First-principles data

hydroxylated monoclinic HfO2(-111), with 2.3 terminal OH and 2.3 bridging OH per nm², C atom (bonded to 3 H and O) of intact adsorbed MeOH, coverage 0.76 per nm² by r2SCAN+rVV10 -> bond length C-H 1.09 Å, bond length C-O 1.43 Å, height above the adsorbate-free surface's top heavy atom 1.3 Å
NH-terminated TiN(111) (a full NH monolayer on the sites of the next N layer), tetrakis(dimethylamido)hafnium adsorbed, surface cell area 0.93 nm² by transition-state theory on r2SCAN+rVV10 (remark: not checked against measurements) -> Arrhenius activation energy of molecular desorption (250 °C) 0.84 eV, log10 of the prefactor of molecular desorption in s⁻¹ (250 °C) 19.7, log10 of the rate constant of molecular desorption in s⁻¹ (150 °C) 9.7, log10 of the rate constant of molecular desorption in s⁻¹ (250 °C) 11.6, log10 of the rate constant of molecular desorption in s⁻¹ (350 °C) 12.9
CH3N(CH)NH adsorbed on Pt(111) by rev-vdW-DF2 (remark: this method missed its lab check) -> formation energy (against CH4(g), NH3(g) and H2(g)) 2.97 eV
beta-trisilicon tetranitride, O-Al pair (O_{i}–Al_{Si}), charge +1, spin 1, about C1 symmetry, nucleus: Si with 4 N at 1.71 to 1.77 Å, 1.77 Å from the atom with the most spin by r2SCAN on HSE06 geometries -> net spin on the atom (in its Voronoi cell) -0.002 electrons
amorphous InGaZnO4, O atom (bonded to 1 In, 2 Ga and 1 Zn; 2.68 Å from the defect) at an O vacancy holding one H (charge +1; as H on metal; the missing O was bonded to 1 In, 1 Ga and 1 Zn; nearest metals Zn at 2.0 Å, Ga at 2.0 Å, In at 2.5 Å, Ga at 2.7 Å and Ga at 3.1 Å) by LAK on r2SCAN geometries (remark: such values missed their lab check; a learned potential made the glass) -> quadrupole coupling C_Q of ¹⁷O -1.60 MHz
Ru (ruthenium metal) (P6_3/mmc), step along [0001] on the (10-10) surface, average over 10-fold coordinated Ru atoms (cutoff 3.15 Å) on the unreconstructed (6-1-50) vicinal surface, monolayer-high steps, 14.8 Å wide terraces with closely spaced top two planes, edge termination second lowest in PBEsol energy, with 5-fold coordinated Ru as its least coordinated atom by DFT (PBEsol) -> outward displacement from the bulk site (normal to the vicinal surface) 0.00 Å, mean change in its bond lengths from the bulk -0.4 %, centre of its occupied d states (relative to the Fermi level) -3.01 eV
the gas-phase dissociation GaH(OMe) → GaH + OCH3 by CCSD(T)//ωB97X-D3(BJ) (remark: not checked against measurements) -> bond dissociation energy at 0 K 2.36 eV
amorphous In-Ga-Zn oxide (In:Ga:Zn = 10:1:1), O atom (bonded to 4 In at 2.15 to 2.19 Å), defect-free, quenched sample 2 by r2SCAN with semicore states (remark: such values missed their lab check; a learned potential made the glass) -> quadrupole coupling C_Q of ¹⁷O -1.63 MHz
Cu(hfac)(cod) adsorbed on Cu(111), cod: 1,5-cyclooctadiene, hfac: hexafluoroacetylacetonate by detailed balance with unit sticking on rev-vdW-DF2 (remark: this method missed its lab check on binding energies; some starts fell apart, so it may be short-lived) -> log10 of the desorption rate constant in s⁻¹ (200 °C) 7.6, log10 of the desorption rate constant in s⁻¹ (300 °C) 9.3, log10 of the desorption rate constant in s⁻¹ (400 °C) 10.6
amorphous SiO2 with 4.1 OH per 100 Å² of surface, reaction [C6H5O3P]H* + MoCl5 → [C6H5O3P]MoCl4* + HCl at a full inhibitor layer of phenylphosphonic acid (bound by PhPO3H2 + OH* → PC6H6O3* + H2O; 3.4 per nm²), surface cell area 1.45 nm², p = 10 Pa by transition-state theory on HSE06-D3(BJ)//r2SCAN+rVV10 (remark: not checked against measurements; from a constrained structure, not a true saddle; one patch of a glass that a learned potential made; the products lie above the transition state; the slab has a lower form; with estimated vibrations) -> Arrhenius activation energy of the reaction from the adsorbed state (400 °C) 0.76 eV, log10 of the rate constant of the reaction from the adsorbed state in s⁻¹ (400 °C) 6.5, log10 of the reaction probability per collision (400 °C) -7.5
loss of one H atom from adsorbed AlH2I to the Mo(110) surface, leaving AlHI* and H* by rev-vdW-DF2 -> Al-H distance in the transition state (breaking bond) 2.16 Å, magnitude of the transition state's imaginary frequency (rigid slab) 440 cm-1, net Bader charge on the adsorbate in the transition state -0.32 e, zero-point correction to the forward barrier -0.06 eV
bare TiN(100) versus amorphous SiO2 with 4.1 OH per nm², initial uptake of tricarbonyl(trimethylenemethane)ruthenium after the inhibitor hexanethiol (100 Pa; a full layer wherever it stays), partial pressure of the precursor: 10 Pa by transition-state theory on r2SCAN+rVV10 (no better than guessing on published processes) (remark: this method missed its lab check on sticking probabilities; first steps on ideal surfaces, not a film's selectivity; one patch of a glass that a learned potential made; the reference surface relaxed to a lower form; the slab has a lower form; this approach missed its lab check on selectivity; uptake on TiN(100) may be too low) -> log10 of the uptake rate on TiN(100) over that on SiO2 (150 °C) -76.1
amorphous Al2O3 with 7.2 OH per nm², surface O atom (bonded to 3 Al, and to Zn of the adsorbate; 2.7 Å below the adsorbate-free surface's top heavy atom; one of 2 alike) beside reacted ZnEt2 (split into C2H5Zn (on O) and C2H5 (on Al)), coverage 0.45 per nm² by r2SCAN+rVV10 (remark: one small patch, and a learned potential made the glass; the surface is metastable, as it has a lower form; other products may be lower) -> shortest bond length O-Al 1.77 Å, longest bond length O-Al 2.00 Å, bond length O-Zn (to the adsorbate) 2.20 Å
elementary step HCOOH* → HCOO* + H* on CO-covered Rh(111) with 9.9 preadsorbed CO per nm², supercell area of 1.01 nm² by harmonic transition-state theory on RPBE//rev-vdW-DF2 (remark: the barrier may be too high, as the path starts above the reactants' lowest state; any barrier to entering the layer is left out) -> log10 of the reaction probability per collision from the gas (300 °C, if the layer doesn't block it) -15.4
the aqueous oxidation of the Si-Si bond of SiH-Si at a corner of a ten-atom cage cut from silicon and capped with H, as on a (111) face (a cluster model of silicon) by peracetic acid, 3 further explicit waters, etchant at 1 mol/L, one-step oxidation by r2SCAN-D4/SMD//B3LYP-D4 (remark: this method missed its lab check; the change with temperature is unreliable) -> log10 of the Eyring rate per bond in s⁻¹ (80 °C, 1 mol/L of etchant) 0.0
a free-standing (101) film of 5 cation layers cut from tetragonal (P42/nmc) ZrO2, indexed on a 3.6 × 3.6 × 5.2 Å cell, with 4 × (O replaced by 2 F) on each face per 45 Å² cell by r2SCAN+rVV10 (remark: not checked against measurements; it may have no barrier to the lower form; only metastable) -> spacing between cation layers 1 and 2 (counted from the surface, mean of both faces) 3.236 Å, spacing between cation layers 2 and 3 (counted from the surface, mean of both faces) 3.008 Å
cation-codoped polar orthorhombic Hf0.5Zr0.5O2 containing Y (6.25% of cation sites) and Ta (6.25% of cation sites), σ = 0, Hf14Zr14Y2Ta2O64 SQS (one configuration), homogeneous P reversal through Pbcm, O anions traversing the metal planes by DFT-LDA (remark: not checked against measurements) -> switching barrier 143.9 meV per formula unit, energy of the reversed state relative to the start, with the dopants left in place 0.0 meV per formula unit, spontaneous polarization (half the charge switched along c) 66.9 μC/cm²
an isolated pair of neutral Nb and Mo atoms, lowest electronic state found, head-on collision, by centre-of-mass energy by scalar-relativistic r2SCAN (remark: not checked against measurements) -> distance of closest approach (at 1 eV) 1.636 Å, distance of closest approach (at 3 eV) 1.582 Å, distance of closest approach (at 10 eV) 1.475 Å, distance of closest approach (at 30 eV) 1.323 Å, distance of closest approach (at 100 eV) 1.111 Å, distance of closest approach (at 300 eV) 0.902 Å
supported Mo_5 cluster on a single layer of WS2, lowest-energy isomer identified, without surface reaction by rev-vdW-DF2 (remark: the same calculation in r2SCAN+rVV10 missed its lab check; rests on an intact structure that is metastable against reacting with the surface) -> binding energy per atom against isolated adatoms (positive if bound) 2.96 eV, energy to detach one atom as an isolated adatom 4.07 eV, energy per atom relative to the bulk metal 2.80 eV, binding energy per atom against free atoms (positive if bound) 3.96 eV, energy to split into adsorbed clusters of 3 and 2 atoms 4.35 eV
4H-carborundum, B-B pair (B_{C}–B_{C}), 4H polytype, charge -1, spin 1/2, on the quasi-cubic site of C and the quasi-cubic site of C, about Cs symmetry, nucleus: Si with 2 C at 1.87 to 1.88 Å and 2 B at 1.96 Å, 1.96 Å from the atom with the most spin by HSE06 hybrid DFT (remark: the isotropic part lacks core polarization) -> principal ²⁹Si hyperfine value (smallest in size) -21.9 MHz, principal ²⁹Si hyperfine value (middle in size) 53.5 MHz, principal ²⁹Si hyperfine value (largest in size) 56.2 MHz
layered hexagonal AlN (layers constrained to be planar) co-doped with 2.08% Mg on the cation sublattice and 2.08% O on the anion sublattice, relaxed lattice parameters and positions (zero stress), one Al47MgN47O SQS, no configurational averaging by DFT (PBEsol) (remark: not checked against measurements) -> lattice constant a 3.304 Å, lattice constant c 4.148 Å
wurtzite ZnO (P63mc), Cu on Zn's site next to interstitial H, in its lowest form at each charge by HSE06 hybrid DFT (remark: not checked against measurements) -> transition level above the valence band top at a hydrostatic volume change of -1.5% (+1/0) 1.703 eV, transition level above the valence band top at a hydrostatic volume change of +1.5% (+1/0) 1.737 eV, transition level above the valence band top at +2% biaxial strain in the (001) plane (+1/0) 1.819 eV, transition level above the valence band top at -1% strain under uniaxial stress along [100] in the most favourable orientation (+1/0) 1.687 eV, transition level above the valence band top at +1% strain under uniaxial stress along [100] in the most favourable orientation (+1/0) 1.716 eV
bare Si(100) in the p(2×2) buckled-dimer reconstruction, C atom (bonded to H and 2 C, and to Si of the surface; one of 2 alike) of intact adsorbed benzotriazole, surface concentration Γ = 0.85 nm⁻² by PBEsol ΔSCF on r2SCAN+rVV10 geometries (remark: not checked against measurements) -> core-level C 1s binding-energy shift (relative to C bonded to H and 2 C in gaseous benzotriazole, 1.38 and 1.41 Å from its heavy neighbours) -0.63 eV
amorphous-phase HfOF2, reaction Hf* + 4 F* + 3 Hhfac(g) → Hf vacancy + HfF(hfac)3(g) + 3 HF(g) at a top Hf atom (originally bonded to 6 F), 1.39 nm² supercell by rev-vdW-DF2//r2SCAN+rVV10 (remark: r2SCAN+rVV10 missed its lab check on which materials etch; one site of one small amorphous model) -> overall reaction energy per atom removed 2.00 eV
CuNi2Sb (Fm-3m), geometry optimized at the r²SCAN level by r2SCAN + SOC (remark: the lattice has imaginary phonons at 295 K in one or more functionals) -> ballistic conductance per area (across the (001) plane) 0.998 ×10¹⁵ S/m², ballistic conductance per area (across the (110) plane) 0.971 ×10¹⁵ S/m², ballistic conductance per area (across the (111) plane) 0.984 ×10¹⁵ S/m²
amorphous mixed oxide of indium, gallium and zinc in the atomic proportions 5:1:3, In atom (bonded to 6 O; 3.59 Å from the defect) at an O vacancy holding one H (charge -1; as H on metal; the missing O was bonded to 1 Ga and 2 Zn; nearest metals In at 1.6 Å, In at 1.8 Å, Zn at 1.9 Å, Zn at 3.5 Å and In at 3.6 Å) by HSE06 on r2SCAN geometries (remark: such values missed their lab check, which had only other elements; a learned potential made the glass; it may ionize in a larger cell; metals trap two of the electrons, and in HSE06 such forms are almost never as stable as charge +1) -> quadrupole coupling C_Q of ¹¹⁵In -237 MHz
bare RuAl (110) substrate, surface Ru atom (bonded to 6 Al and 4 Ru, and to F of the adsorbate; level with the adsorbate-free surface's top heavy atom; one of 4 alike) beside reacted NF3 (split into N (on Al and Ru) and 3 × F (on Al and Ru)), surface concentration Γ = 1.00 nm⁻² by r2SCAN+rVV10 (remark: other products may be lower) -> shortest bond length Ru-Al 2.46 Å, longest bond length Ru-Al 2.79 Å, shortest bond length Ru-Ru 2.84 Å, longest bond length Ru-Ru 3.13 Å, bond length Ru-F (to the adsorbate) 2.40 Å
amorphous mixed oxide of indium, gallium and zinc in the atomic proportions 1:1:4, O atom (bonded to 1 In and 3 Zn; 3.57 Å from the defect) at interstitial H (charge -1; as a hydroxyl; nearest metals In at 2.5 Å, Zn at 2.7 Å, Zn at 2.7 Å, Zn at 2.7 Å and Zn at 2.7 Å) by r2SCAN meta-GGA (remark: not checked against measurements; a learned potential made the glass; metals trap two of the electrons, and in HSE06 such forms are almost never as stable as charge +1; includes a lasting rearrangement of the glass; without the cell's charged background, about 0.2 eV higher per unit of positive charge; with the core hole its sign may differ) -> initial-state O 1s binding-energy shift (relative to its element's mean in the defect-free film) 0.36 eV, initial-state O 1s binding-energy shift (relative to the same atom without the defect) -0.10 eV
tetragonal (P42/nmc) Hf0.5Zr0.5O2 with Al on 6.25% of the cation sites, Gd on 6.25% of the cation sites and compensating vacancies on 3.12% of the O sites, stress-free, one quasi-random Hf14Zr14Al2Gd2O62 cell by DFT (PBEsol) (remark: not checked against measurements; the tetragonal cell is distorted, and is tetragonal only on average) -> shortest edge of the pseudocubic cell 5.088 Å, middle edge of the pseudocubic cell 5.093 Å, longest edge of the pseudocubic cell 5.144 Å
perovskite (SrTiO3)_8 cell with La occupying 2 of the Sr positions and 1 more left vacant, most stable of the configurations tested, unstressed P-4m2 structure by r2SCAN+rVV10 (remark: not checked against measurements) -> mean bond length of La 2.662 Å, shortest bond of La 2.578 Å, effective coordination number of La 11.3, largest displacement of La from its ideal site 0.00 Å, mean bond length of Sr 2.726 Å, shortest bond of Sr 2.587 Å
the gas-phase dissociative ionization e⁻ + ReO2(OH) → ReO(OH)⁺ + O + 2 e⁻ by r2SCAN-D4//ωB97X-D3(BJ) (remark: not checked against measurements) -> thermochemical threshold energy at 0 K 15.46 eV
amorphous mixed oxide of indium, gallium and zinc in the atomic proportions 2:1:1, In atom (bonded to 5 O at 2.08 to 2.17 Å), defect-free, melt-quenched sample 2 by LAK on r2SCAN geometries (remark: such values missed their lab check, which had only other elements; a learned potential made the glass; the sign means little, as η is near 1) -> quadrupole coupling C_Q of ¹¹⁵In 137 MHz